Computed values

Q: What does DFT-PBEsol give for chalcopyrite GaCuS₂ (I4̄2d, No. 122) (ε_biax = -3.6% in the (110) plane, all other strains zero)?
A: The E(ε) − E(0) is 36.21 meV per atom and the mean biaxial stress (tension positive) is -8.802 GPa.

Task: estimate the WC result for CoCuAl2 (I4/mmm).
Answer: theoretical energy band gap 0.00 eV

Task: estimate the DFT (LDA) result for RuIr2Si2 (P-3m1).
Answer: mean atomic volume 13.8 Å³/atom

Q: What does DFT (LDA) give for RuP (Pnma) (at 4 GPa)?
A: The electronic DOS in a window of about ±0.2 eV centered on the Fermi energy is 0.551 states/eV per atom.

Q: What does DFT-HSE06 give for InRu₄Lu₅ (P4/mmm, No. 123)?
A: The c33 is 143.6 GPa, the c44 is 53.75 GPa, the Poisson's ratio from the Hill-averaged bulk and shear moduli is 0.271, the speed of sound (longitudinal, polycrystalline) is 3.929 km/s, the transverse wave speed c_T in a polycrystalline solid is 2.202 km/s and the Debye temperature from elastic wave velocities is 269.8 K.

Task: estimate the DFT-PBEsol result for Na₃SiTe₃ (C2/m, No. 12).
Answer: avg. 1NN shell distance (Na site) 3.496 Å

Task: estimate the HSEsol result for Mn₈Ge (I4/mmm, No. 139) ((001) biaxial strain, ε = +1.6%).
Answer: theoretical energy band gap 0.00 eV

Task: estimate the DFT-HSE06 result for Na4WO5 (I4).
Answer: theoretical E_g (direct) 5.273 eV, isotropic shear modulus μ (Hill approximation) 25.98 GPa, polycrystalline Young's modulus (Hill) 65.05 GPa, c11 84.27 GPa, c12 29.50 GPa and c13 38.90 GPa

Task: estimate the DFT-r2SCAN result for Sc₂Sr₃O₇ (I4/mmm, No. 139).
Answer: ΔE_f -3.04 eV atom⁻¹

Q: What does DFT-PBEsol give for Zr3Mn2Pd (P4/mmm)?
A: The ΔE_f is -0.30 eV atom⁻¹.

Q: What does SevenNet-0 (machine-learned potential) give for CdHg4Se2Te3 (C2/m)?
A: The mean atomic volume is 27.6 Å³/atom.

Task: estimate the r2SCAN+SOC result for V5Pb (Cmmm).
Answer: electronic DOS in a window of about ±0.2 eV centered on the Fermi energy 0.859 states/eV per atom

Task: estimate the DFT-PBEsol result for TaLiO₂ (P3m1, No. 156) (ordered, space group P3m1, 38% unlike pairs).
Answer: ΔE_f -2.20 eV atom⁻¹

Task: estimate the DFT-r2SCAN result for Cd₄Se₃Te (Cm, No. 8) ((100) biaxial strain, ε = +1.2%).
Answer: unit-cell parameter a 16.23 Å, lattice constant b 4.474 Å, lattice constant c 7.727 Å, calculated density 5.478 g/cm³, average distance from each atom to its closest neighbor 2.692 Å and shortest bond length from Se to its first coordination sphere 2.665 Å

Task: estimate the MACE-MPA-0 (machine-learned potential) result for Ti₄C₂AsSe (P6̄m2, No. 187).
Answer: ΔE_f -0.99 eV atom⁻¹

Q: What does PET-OMat-S (machine-learned potential) give for Al₃Cr₄Ta (P4/mmm, No. 123)?
A: The softest optical mode frequency at q = 0 (negative if unstable) is 94.41 cm-1.